DFT results

We ran PBEsol + Boltzmann transport on hcp Zn (P63/mmc) and found that its electrical resistivity due to phonon scattering at 295 K, current along a is 5.20 micro-ohm cm, its electron-phonon resistivity at 295 K along [001] is 5.88 micro-ohm cm and its ρ_ph,avg at 295 K (average over directions) is 5.41 micro-ohm cm.
When fcc elemental lithium is calculated with r2SCAN + Boltzmann transport with electron-phonon scattering, the phonon contribution to the electrical resistivity at 295 K is 8.76 micro-ohm cm and the electron mean free path λ at 295 K, from the ρλ product and the phonon-limited resistivity is 11.0 nm.
We ran r2SCAN + Boltzmann transport with electron-phonon scattering on PtTe2 (P-3m1) (remark: this method missed its lab check; without dispersion, so weakly bound layers or chains may lie too far apart) and found that its electrical resistivity due to phonon scattering at 295 K, current along a is 32.9 micro-ohm cm, its electron-phonon resistivity at 295 K along [001] is 32.0 micro-ohm cm, its phonon-limited electrical resistivity at 295 K from the direction-averaged conductivity is 32.6 micro-ohm cm and its electron mean free path λ at 295 K, from the ρλ product and the phonon-limited resistivity is 7.32 nm.
When CaAu (Cmcm) (axes a < c < b) is calculated with PBEsol + Boltzmann transport with electron-phonon scattering (remark: the same calculation in r2SCAN missed its lab check), the electrical resistivity due to phonon scattering at 295 K, current along a is 19.2 micro-ohm cm, the b-axis phonon-limited resistivity at 295 K is 17.3 micro-ohm cm, the electron-phonon resistivity at 295 K along [001] is 8.90 micro-ohm cm, the phonon-limited electrical resistivity at 295 K from the direction-averaged conductivity is 13.5 micro-ohm cm and the electron mean free path λ at 295 K, from the ρλ product and the phonon-limited resistivity is 9.93 nm.
When bcc vanadium metal is calculated with RPBE + Boltzmann transport with electron-phonon scattering (remark: the mean free path is too short for Boltzmann transport to be reliable), the phonon contribution to the electrical resistivity at 295 K is 25.7 micro-ohm cm and the electron mean free path λ at 295 K, from the ρλ product and the phonon-limited resistivity is 1.39 nm.
We ran r2SCAN+SOC + Boltzmann transport on Ta2Be (I4/mcm) (remark: the same calculation in r2SCAN missed its lab check; the mean free path is too short for Boltzmann transport to be reliable) and found that its electrical resistivity due to phonon scattering at 295 K, current along a is 39.5 micro-ohm cm, its electron-phonon resistivity at 295 K along [001] is 25.3 micro-ohm cm and its ρ_ph,avg at 295 K (average over directions) is 33.3 micro-ohm cm.
When half-Heusler magnesium silver antimonide is calculated with PBEsol + Boltzmann transport with electron-phonon scattering (remark: the same calculation in r2SCAN missed its lab check; without dispersion, so weakly bound layers or chains may lie too far apart), the phonon contribution to the electrical resistivity at 295 K is 23.0 micro-ohm cm and the electron mean free path λ at 295 K, from the ρλ product and the phonon-limited resistivity is 16.1 nm.
We ran r2SCAN+SOC + Boltzmann transport on B2 ruthenium monoaluminide (remark: the same calculation in r2SCAN missed its lab check) and found that its phonon contribution to the electrical resistivity at 295 K is 6.94 micro-ohm cm, its phonon contribution to the electrical resistivity at 373 K is 8.99 micro-ohm cm and its phonon contribution to the electrical resistivity at 673 K is 16.7 micro-ohm cm.
We ran r2SCAN + Boltzmann transport on AuCu3-type ScGa3 (remark: this method missed its lab check) and found that its phonon contribution to the electrical resistivity at 295 K is 12.5 micro-ohm cm, its phonon contribution to the electrical resistivity at 373 K is 15.9 micro-ohm cm and its phonon contribution to the electrical resistivity at 673 K is 28.3 micro-ohm cm.
When CrB-type zirconium monosilicide (axis convention c < a < b) is calculated with PBEsol + Boltzmann transport with electron-phonon scattering (remark: the same calculation in r2SCAN missed its lab check), the electrical resistivity due to phonon scattering at 295 K, current along a is 12.9 micro-ohm cm, the b-axis phonon-limited resistivity at 295 K is 12.6 micro-ohm cm, the electron-phonon resistivity at 295 K along [001] is 10.1 micro-ohm cm, the phonon-limited electrical resistivity at 295 K from the direction-averaged conductivity is 11.7 micro-ohm cm and the electron mean free path λ at 295 K, from the ρλ product and the phonon-limited resistivity is 19.3 nm.
When BaSn (Cmcm) (axis convention c < a < b) is calculated with r2SCAN + Boltzmann transport with electron-phonon scattering (remark: this method missed its lab check), the electrical resistivity due to phonon scattering at 295 K, current along a is 64.8 micro-ohm cm, the b-axis phonon-limited resistivity at 295 K is 312 micro-ohm cm, the electron-phonon resistivity at 295 K along [001] is 37.4 micro-ohm cm, the phonon-limited electrical resistivity at 295 K from the direction-averaged conductivity is 66.1 micro-ohm cm and the electron mean free path λ at 295 K, from the ρλ product and the phonon-limited resistivity is 11.2 nm.
We ran RPBE + Boltzmann transport on MoNi3 (Pmmn) (a < b setting) (remark: the same calculation in r2SCAN missed its lab check) and found that its electrical resistivity due to phonon scattering at 295 K, current along a is 52.0 micro-ohm cm, its b-axis phonon-limited resistivity at 295 K is 10.8 micro-ohm cm, its electron-phonon resistivity at 295 K along [001] is 66.5 micro-ohm cm and its ρ_ph,avg at 295 K (average over directions) is 23.7 micro-ohm cm.